- Sc4PdNi2Ag [R-3m], neutral Sc-on-Pd antisite, 32-atom cell: DFT-HSE06 density of states within about 0.4 eV of the Fermi energy 0.559 states/eV per atom
- monoclinic RuLiNa4O4 [C2, #5]: DFT-HSE06 maximum spin magnetic moment on a single atom 2.320 μB, energy of mixing ΔE_mix (reference states: Li5RuO4 and Na5RuO4, both in space group C2/m) 36.52 meV atom⁻¹